Ho(OH)3 (P63/m); r²SCAN (remark: 4f levels left out); E_hull 0.0 meV/atom; theoretical density 6.09 g cm⁻³; vs measured: density 6.02 g/cm³
wurtzite-derived ZnTiN₂; r²SCAN; E_hull 0.0 meV/atom; cohesive energy (E_coh) 5.00 eV/atom; theoretical density 4.90 g cm⁻³
tetragonal BaSm₂PtO₅ (P4/mbm); r²SCAN (remark: 4f levels left out); E_hull 0.0 meV/atom; theoretical density 8.97 g cm⁻³; formation energy with SOC -2.909 eV/atom
rhombohedral Bi₂S₃ (R3̄m); r²SCAN+rVV10; E_hull 33 meV/atom; cohesive energy (E_coh) 3.29 eV/atom; theoretical density 6.52 g cm⁻³; formation energy with SOC -0.294 eV/atom; vs measured: Bi2S3 (Pnma): cohesive energy 1393.7 kJ/mol (298 K, enthalpy of atomisation at 298.15 K), density 7 g/cm³, formation enthalpy -143 kJ/mol (298 K)